Calculated properties

Formula  Space group  Theory  Remark  Result
ordered ZnSnAs1.5P0.5  C2  r2SCAN with spin–orbit coupling  The undoped crystal's own electrons and holes change the coefficient by 10 μV/K or more up to 10¹⁸ per cm³ at 600 K and up to 10¹⁹ at 900 K, and the second set's often at heavier doping and lower temperature too. Those values hang on the gap, and on giving electrons and holes the same relaxation time. r2SCAN usually makes a gap too narrow. HSE06 gives these bands a gap of 0.95 eV  undoped conductivity over relaxation time (300 K) 3.3e-05 ×10¹⁸ per Ω m s; undoped conductivity over relaxation time (600 K) 0.016 ×10¹⁸ per Ω m s; undoped conductivity over relaxation time (900 K) 0.16 ×10¹⁸ per Ω m s
ZrNb3O6  R-3  HSE06 with spin–orbit coupling  -  undoped conductivity over relaxation time (a, 900 K) 6.6e-05 ×10¹⁸ per Ω m s; undoped conductivity over relaxation time (c, 900 K) 3.1e-05 ×10¹⁸ per Ω m s
zinc indium telluride  P-42m  HSE06 with spin–orbit coupling  -  undoped conductivity over relaxation time (600 K) 2.4e-05 ×10¹⁸ per Ω m s; undoped conductivity over relaxation time (900 K) 0.0028 ×10¹⁸ per Ω m s
Ba2Cu2ThS5  C2/m  HSE06 with spin–orbit coupling  -  undoped conductivity over relaxation time (900 K) 0.00016 ×10¹⁸ per Ω m s